Computed values

crystal	symmetry	theory	remark	result	observed
Zr4FeN2	Cmcm	r2SCAN	-	largest site-resolved magnetic moment 1.82 μB; saturation magnetic polarisation Js 0.00 T; magnitude of the spin polarization at the Fermi level 0.00 %; FM stabilisation energy against the most favourable competing order -19 meV per magnetic atom	-
Ho2MnSi2	C2/m	r2SCAN	4f moments left out	largest site-resolved magnetic moment 3.41 μB; saturation magnetic polarisation Js 0.00 T; magnitude of the spin polarization at the Fermi level 0.00 %; FM stabilisation energy against the most favourable competing order -156 meV per magnetic atom	-
Tm3GeC	Cmcm	r2SCAN	4f moments left out; the magnetic order is undecided	largest site-resolved magnetic moment 0.12 μB; saturation magnetic polarisation Js 0.13 T; magnitude of the spin polarization at the Fermi level 19 %	-
Ti3Co20B6	Fm-3m	r2SCAN	-	largest site-resolved magnetic moment 1.52 μB; saturation magnetic polarisation Js 0.96 T; magnitude of the spin polarization at the Fermi level 24 %; FM stabilisation energy against the most favourable competing order 62 meV per magnetic atom	Ti3Co20B6 (phase not stated): saturation moment per atom = 0.469 μB (4.2 K, at 1.8 T)
V5O12	P2_1/c	r2SCAN+U	the magnetic order is undecided	largest site-resolved magnetic moment 0.69 μB; saturation magnetic polarisation Js 0.05 T; FM stabilisation energy against the most favourable competing order 0.0 meV per magnetic atom	-
FeIr	Pm-3m	r2SCAN	-	largest site-resolved magnetic moment 3.35 μB; saturation magnetic polarisation Js 0.00 T; magnitude of the spin polarization at the Fermi level 0.00 %; FM stabilisation energy against the most favourable competing order -137 meV per magnetic atom	-
Y3Th	P6_3/mmc	r2SCAN	the magnetic order is undecided	largest site-resolved magnetic moment 0.26 μB; saturation magnetic polarisation Js 0.10 T; magnitude of the spin polarization at the Fermi level 4 %; FM stabilisation energy against the most favourable competing order 1 meV per magnetic atom	-
Ba3O	Cmme	r2SCAN	the magnetic order is undecided	largest site-resolved magnetic moment 0.13 μB; saturation magnetic polarisation Js 0.02 T; magnitude of the spin polarization at the Fermi level 41 %	-
LiCrBr4	P2/c	r2SCAN+rVV10	the magnetic order is undecided	largest site-resolved magnetic moment 2.83 μB; saturation magnetic polarisation Js 0.23 T; FM stabilisation energy against the most favourable competing order 0.0 meV per magnetic atom	-
CoNi6Al	Fm-3m	r2SCAN	-	largest site-resolved magnetic moment 2.18 μB; saturation magnetic polarisation Js 0.72 T; magnitude of the spin polarization at the Fermi level 70 %; FM stabilisation energy against the most favourable competing order 31 meV per magnetic atom	-
mu-Ta7Fe6	-	r2SCAN	-	largest site-resolved magnetic moment 2.29 μB; saturation magnetic polarisation Js 0.00 T; magnitude of the spin polarization at the Fermi level 0.00 %; FM stabilisation energy against the most favourable competing order -43 meV per magnetic atom	-
ScTi2Co3	P4/mmm	r2SCAN+rVV10	-	largest site-resolved magnetic moment 1.34 μB; saturation magnetic polarisation Js 0.29 T; magnitude of the spin polarization at the Fermi level 71 %; FM stabilisation energy against the most favourable competing order 43 meV per magnetic atom	-
ZrTaO4	P2_1/c	HSE06	-	largest site-resolved magnetic moment 0.35 μB; saturation magnetic polarisation Js 0.00 T; FM stabilisation energy against the most favourable competing order -20 meV per magnetic atom	-
tau-MnAl	P4/mmm	r2SCAN	-	largest site-resolved magnetic moment 3.16 μB; saturation magnetic polarisation Js 0.00 T; magnitude of the spin polarization at the Fermi level 0.00 %; FM stabilisation energy against the most favourable competing order -48 meV per magnetic atom	MnAl (L1_0, P4/mmm): saturation magnetisation = 0.704 T; MnAl (τ, P4/mmm): ordered moment = 1.94 μB (for Mn)
BiMnO3	Pnma	r2SCAN	-	largest site-resolved magnetic moment 3.43 μB; saturation magnetic polarisation Js 0.79 T; magnitude of the spin polarization at the Fermi level 100 %; FM stabilisation energy against the most favourable competing order 26 meV per magnetic atom	BiMnO3 (monoclinic perovskite, C2): ordered moment = 3.2 μB (for Mn, 20 K, neutron powder diffraction); BiMnO3 (phase not stated): saturation moment per atom = 0.72 μB (polycrystal, bulk)
Nb2Mn3Si	P6_3/mmc	r2SCAN	the magnetic order is undecided	largest site-resolved magnetic moment 2.12 μB; saturation magnetic polarisation Js 0.00 T; magnitude of the spin polarization at the Fermi level 0.00 %; FM stabilisation energy against the most favourable competing order -42 meV per magnetic atom	-
Fe5Ge	P-3m1	r2SCAN	-	largest site-resolved magnetic moment 2.79 μB; saturation magnetic polarisation Js 2.09 T; magnitude of the spin polarization at the Fermi level 48 %; FM stabilisation energy against the most favourable competing order 65 meV per magnetic atom	-
Sm2Ru3Ga5	Ibam	r2SCAN	4f moments left out; the magnetic order is undecided	largest site-resolved magnetic moment 0.58 μB; saturation magnetic polarisation Js 0.03 T; magnitude of the spin polarization at the Fermi level 6 %; FM stabilisation energy against the most favourable competing order 1 meV per magnetic atom	-
Cu3ScO6	Cmmm	r2SCAN+U	-	largest site-resolved magnetic moment 0.94 μB; saturation magnetic polarisation Js 0.00 T; FM stabilisation energy against the most favourable competing order -46 meV per magnetic atom	-
spinel CoCr2O4	Fd-3m	r2SCAN	-	largest site-resolved magnetic moment 2.42 μB; saturation magnetic polarisation Js 0.49 T; FM stabilisation energy against the most favourable competing order -83 meV per magnetic atom	saturation moment per atom = 0.0257 μB (spinel, 4 K)
Fe13Co2	C2/m	r2SCAN	-	largest site-resolved magnetic moment 2.86 μB; saturation magnetic polarisation Js 2.55 T; magnitude of the spin polarization at the Fermi level 62 %; FM stabilisation energy against the most favourable competing order 124 meV per magnetic atom	-
Sc5Bi2	Pnma	PBEsol	the magnetic order is undecided	largest site-resolved magnetic moment 0.17 μB; saturation magnetic polarisation Js 0.00 T; magnitude of the spin polarization at the Fermi level 0.00 %; FM stabilisation energy against the most favourable competing order 0.0 meV per magnetic atom	-
Li3ScMg4	Im-3m	r2SCAN	-	largest site-resolved magnetic moment 0.39 μB; saturation magnetic polarisation Js 0.06 T; magnitude of the spin polarization at the Fermi level 17 %	-
ScVSi	P4/nmm	r2SCAN	the magnetic order is undecided	largest site-resolved magnetic moment 0.22 μB; saturation magnetic polarisation Js 0.14 T; magnitude of the spin polarization at the Fermi level 27 %; FM stabilisation energy against the most favourable competing order 3 meV per magnetic atom	-